r²SCAN+rVV10 gives tetragonal P42/nmc Hf₀.₅Zr₀.₅O₂ with Sc and W substituting 6.25% and 3.12% of the cations, respectively (σ = 0, single SQS configuration, Zr₁₅Hf₁₄Sc₂WO₆₄) an average effective coordination number of W of 4.2, a mean bond length of tungsten atoms of 1.838 Å, an average effective coordination number of O of 3.2 and a mean bond length of oxygen atoms of 2.127 Å.